| formula | symmetry | system | functional | remark | signed birefringence (nε − nω) |
|---|---|---|---|---|---|
| PbSb2O6 | P-31m | - | DFT (PBEsol) | doubtful | -0.043 |
| yttrium oxytelluride | I4/mmm, #139 | - | DFT (PBEsol) | doubtful: two programs disagree under PBEsol | -0.372 |
| LiVRhTl | F-43m, #216 | - | EV93 | - | 0.000 |
| caesium auride | Pm-3m, #221 | 2 GPa | DFT (PBEsol) | - | 0.000 |
| LiNbRhTl | F-43m, #216 | - | EV93 | - | 0.000 |